Computed values

With DFT (r2SCAN), we obtain for Pd₆Ge₂As [P6̄2m] a formation energy of -0.47 eV per atom.
Calculations on C₁₀H₆N₂S₂ [C2/c] with r2SCAN with spin–orbit coupling yield a valence spin splitting of 0.00 meV, a valence spin splitting coefficient α of 0.00 eV Å, a conduction spin splitting of 0.00 meV and a conduction spin splitting coefficient α of 0.00 eV Å.
Calculations on SrV₂O₂F₈ [C2/m] with hybrid DFT (HSE06) yield a computed band gap of 5.27 eV.
Calculations on NaHg2OsO4 [I-4m2] with hybrid DFT (HSE06) yield a sizes of the largest moments within atomic spheres (Os) of 0.33 μB.
Calculations on CsYFeCl₆ [C2] with r2SCAN+U+rVV10 yield an energy above hull of 50 meV/atom and a density of 2.76 g/cm³.
With DFT (r2SCAN), we obtain for CsFe₂As₂ [I4/mmm] a nearest neighbours (Fe–As) of 2.43 Å and a nearest neighbours (Cs–As) of 3.72 Å.
Calculations on CaMg2Zn10 [Fmmm] with DFT (r2SCAN) yield an electrons per atom (filled shells, Zn 3d) of 10 and a band centre from the Fermi level (filled shells, Zn 3d) of -7.60 eV.
With r2SCAN with spin–orbit coupling, we obtain for NaYF4 [P4/mmm] a r2SCAN gap with the coupling of 7.78 eV.
With DFT (r2SCAN), we obtain for LiLaEuS₃ [C2/m] a quadrupole coupling size (La) of 3.83 MHz, a highest NQR line (La) of 0.776 MHz, a field gradient Vzz (Eu) of -6.36 ×10²¹ V/m², a field gradient's asymmetry (Eu) of 0.77, a quadrupole coupling size (Eu) of 139 MHz and a highest NQR line (Eu) of 38.2 MHz.
Calculations on Rb₂(OH)Br [P2₁/m] with r2SCAN+rVV10 yield a mean Bader basin volume (Rb) of 28.4 Å³, a mean Bader basin volume (O) of 20.9 Å³, a mean Bader basin volume (H) of 4.1 Å³ and a mean Bader basin volume (Br) of 45.0 Å³.
Calculations on Sc₃InS [Pm3̄m] with DFT (r2SCAN) yield a wavelength (dip in reflectance) of 420 nm and a reflectance (dip in reflectance) of 37 %.
With r2SCAN+rVV10 shifted to the HSE06 gap, we obtain for C₁₇H₁₆N₄O₂ [P1̄] an onset of direct absorption at 1 per μm of 5.20 eV, a computed onset above band gap of 0.32 eV, an onset of direct absorption at 10 per μm of 5.35 eV, a direct absorption at 589 nm of 0.00 per μm and an efficiency of an ideal solar cell 0.5 μm thick by direct absorption of 0.0 %.
Calculations on RbNTeO₃F₄ [P1̄] with r2SCAN shifted to the HSE06 gap yield an onset of direct absorption at 1 per μm of 5.51 eV, a computed onset above band gap of 0.09 eV, an onset of direct absorption at 10 per μm of 6.27 eV, a direct absorption at 589 nm of 0.00 per μm and an efficiency of an ideal solar cell 0.5 μm thick by direct absorption of 0.0 %.
Calculations on RaAtBr [Pnma] with r2SCAN+rVV10 yield a field gradient Vzz (Ra) of 5.83 ×10²¹ V/m², a field gradient's asymmetry (Ra) of 0.92, a field gradient Vzz (At) of -14.6 ×10²¹ V/m², a field gradient's asymmetry (At) of 0.10, a field gradient Vzz (Br) of 2.84 ×10²¹ V/m² and a field gradient's asymmetry (Br) of 0.10.
Calculations on Rb₆Ba₄Cu₁₂Se₁₃ [Im3̄] with r2SCAN+rVV10 shifted to the HSE06 gap yield a refractive index at long wavelengths of 2.45, an electronic permittivity of 5.99, a refractive index at 589 nm of 2.70, an onset of direct absorption at 1 per μm of 1.80 eV, a computed onset above band gap of 0.02 eV and an onset of direct absorption at 10 per μm of 2.73 eV.
Calculations on CaPu₂Se₄ [I4̄2d] with DFT (r2SCAN) yield a mean Bader basin volume (Ca) of 13.7 Å³, a mean Bader basin volume (Pu) of 20.9 Å³ and a mean Bader basin volume (Se) of 29.6 Å³.